crystal	space group	functional	formation energy per atom [eV/atom]
C15H11BF2N2	C2/c	r2SCAN+rVV10	-0.27
Cu5Pt6Nb	Cmmm, #65	r²SCAN	-0.35
C15H21NO2	P-1, #2	r2SCAN+rVV10	-0.21
RbTaAs2O8	C2/m, #12	r²SCAN	-2.00
Ga2Ni6Sc3	Im-3m, #229	r²SCAN	-0.57
Ni12Co5Fe	Cmmm, #65	r²SCAN	-0.03
AgFeZr2	P4/mmm, #123	r²SCAN	-0.05
RbSbSiS4	P21/m, #11	r2SCAN+rVV10	-0.85
ZrHgSe2	R-3m, #166	r2SCAN+rVV10	-1.14
C5H9ClI5N5O	P-1, #2	r2SCAN+rVV10	-0.29
Zn2AgTlCl6	C2/c, #15	r2SCAN+rVV10	-1.20
ZnFr2S2	Ibam, #72	r2SCAN+rVV10	-1.23
SrAgRbCl4	P21/m, #11	r2SCAN+rVV10	-2.04
YbCaI4	P2/m, #10	r2SCAN+rVV10	-1.79
IrAmH6	R-3m, #166	r²SCAN	-0.40
In15GaSn4	P4/mmm	r²SCAN	0.06